First-principles data

Ga4GeSr2Zn3 (P-4m2)
functional: r2SCAN meta-GGA
hyperbolic bandwidth: 0.00 eV
average interband ε₂ between 800 and 2500 nm: 30

FeCo (P4mm)
functional: r2SCAN meta-GGA
hyperbolic bandwidth: 0.00 eV
average interband ε₂ between 800 and 2500 nm: 22

Nb3Zr (Cmcm)
functional: r2SCAN meta-GGA
hyperbolic bandwidth: 0.00 eV
average interband ε₂ between 800 and 2500 nm: 59

La2Pd9Sn4 (P-3m1)
functional: r2SCAN meta-GGA
hyperbolic bandwidth: 0.00 eV
average interband ε₂ between 800 and 2500 nm: 39

NiRh2Pd2 (P-3m1)
functional: r2SCAN meta-GGA
hyperbolic bandwidth: 0.00 eV
average interband ε₂ between 800 and 2500 nm: 62

CuMg5 (C2/m)
functional: r2SCAN meta-GGA
hyperbolic bandwidth: 0.00 eV
average interband ε₂ between 800 and 2500 nm: 58

CuInMg6 (I4/mmm)
functional: r2SCAN meta-GGA
hyperbolic bandwidth: 0.00 eV
average interband ε₂ between 800 and 2500 nm: 56

Au3GaGe4La2 (P-4m2)
functional: r2SCAN meta-GGA
hyperbolic bandwidth: 0.00 eV
average interband ε₂ between 800 and 2500 nm: 46